Simulation summary

Calculations on a Ga atom (bonded to 4 O; 3.00 Å from the defect) at an O vacancy holding one H (charge +1; as H on metal; the missing O was bonded to 1 In, 1 Ga and 2 Zn; nearest metals Zn at 1.7 Å, Zn at 1.8 Å, Ga at 2.1 Å, In at 3.0 Å and Zn at 3.2 Å) in amorphous InGaZnO4 (cooled at 3 K/ps) with LAK on r2SCAN geometries (remark: such values missed their lab check; a learned potential made the glass; includes a lasting rearrangement of the glass) yield a ⁷¹Ga quadrupole coupling constant (C_Q) of 15.6 MHz.